Simulation summary

According to RPBE, S substituting for Si at the coincidence interface of tetragonal MoSi2(110) with Ru(0001) (one solute atom per 1.24 nm², with Ru strained 1.6% and 1.3% to fit a 7:19 surface-cell match at 4.2° rotation) (remark: the same calculation in r2SCAN missed its lab check; an idealized interface, with no sites tried inside the Ru; the conductor would break within itself first) has a free-surface minus interface segregation energy per solute atom (Rice-Wang, negative = embrittling), with the solute on the MoSi2 fracture surface of -1.44 eV.